| crystal | symmetry | case | theory | calculated bandgap energy [eV] |
|---|---|---|---|---|
| Co4Ni3 | Immm | (100) face, 3.6 Å film | r²SCAN+rVV10 | 0.0 |